r²SCAN run on YTi2N3 [I4/mmm], at 6 GPa finished: change in volume = -2.562 %
r2SCAN+rVV10 run on h-boron nitride, 2 GPa finished: change in volume = -4.136 %
r²SCAN run on MgGeN2 [I-42d], at 9 GPa finished: change in volume = -4.842 %
r²SCAN run on ordered Si0.5Ge0.5 [#187], 3 GPa finished: change in volume = -3.221 %
r²SCAN run on B8 aluminum monophosphide, 4 GPa finished: change in volume = -3.227 %
HSE run on InBNP [P3m1], at 2.5 GPa finished: change in volume = -1.663 %
r²SCAN run on In5As4Sb [R3m], at 0.5 GPa finished: change in volume = -0.903 %
HSE06+D3 run on γ′-gallium monoselenide [#166], 2 GPa finished: change in volume = -6.502 %
r²SCAN run on ordered Mg0.25Cd0.75S0.5Se0.5 [#160], 6 GPa finished: change in volume = -8.610 %
r²SCAN run on CoFe2 [#139], 12 GPa finished: change in volume = -5.285 %
r²SCAN run on CaSnZn [#186], 1.5 GPa finished: change in volume = -2.752 %
r²SCAN run on Au2PdZn2 [#166], 1.5 GPa finished: change in volume = -1.059 %